1. Hf₃ScN₄ (Pm3̄m), in the unit cell of Hf₃TiN₄: r2SCAN computed band gap 0.00 eV
2. CaHfO₂S (P4/mmm): GW (G0W0 from PBEsol) computed band gap 3.48 eV
3. Fe₃CoPd₄Ni₄ (Pmm2): PBE computed band gap 0.00 eV
4. MgZnHf₂O₆ (R3), -2.4% (0001) biaxial strain, out-of-plane dimension fixed: HSE06@PBE computed band gap 6.71 eV
5. ZrPtS₄ (P2/m), -4.5% [010] uniaxial strain: GW (G0W0 from PBE) computed band gap 1.23 eV
6. Ga2SeS (R3m), +2.25% shear strain between [1-100] and [0001]: r²SCAN+D3(BJ) computed band gap 1.67 eV
7. InGa₅P₆ (Cm), +1.5% (001) biaxial strain: PBE computed band gap 0.96 eV
8. Sc₃In₂Al₃N₈ (C2/m), [100], [010] shear strain component = +2.25%: PBEsol computed band gap 1.15 eV
9. wurtzite SiGe (P6₃mc): HSE06 computed band gap 1.07 eV; vs measured: Si0.5Ge0.5 (alloy, amorphous): optical gap = 1.45 eV (film, hydrogenated a-Si,Ge:H, about 50 at.% Ge, glow discharge, Tauc plot)
10. ruthenium diarsenide (Pnnm), in the unit cell of FeAs₂: GW (G0W0 from PBE) computed band gap 0.83 eV; vs measured: unstrained RuAs2 (Pnnm): optical gap = 0.8 eV (powder, 295 K, approximate, diffuse reflectance)
11. HfSiN2O (Cm), on the lattice of GeSiN2O: PBE0 computed band gap 5.36 eV
12. Ca₂SnGeF₈ (P4mm): r²SCAN+rVV10 computed band gap 4.13 eV